Task: estimate the rev-vdW-DF2 result for the reaction SiH3I* → SiH3* + I* on Ni/Si-terminated NiSi(010) (axes b < a < c) (remark: it probably has a faster way to split).
Answer: TS Si···I distance (bond cleavage) 2.85 Å, magnitude of the imaginary vibrational wavenumber at the saddle point, slab kept rigid 76 cm^-1, net Bader charge of the adsorbate at the transition state -0.12 e and ΔZPE‡ (forward) -0.02 eV